First-principles data

At the hybrid DFT (HSE06) level, F on O's site next to F on O's site in rutile TiO2 (space group P42/mnm) (charge +1, spin 1/2, about C1 symmetry, nucleus: Ti with 6 O at 1.86 to 2.03 Å, 2.87 Å from the atom with the most spin) (remark: not checked against measurements; this charge is never the stable one) shows a CQ(⁴⁷Ti) of 23.0 MHz and a quadrupolar asymmetry parameter ηQ of 0.27.
According to DD-PBE0 on HSE06 geometries, the (Ti_Hf–O_i) defect complex in monoclinic HfO2 (charge +1, spin 1/2, about C1 symmetry, nucleus: Ti with 7 O at 1.88 to 2.28 Å, part of the defect, 2.96 Å from the atom with the most spin) (remark: not checked against measurements) has a CQ(⁴⁷Ti) of 10.7 MHz.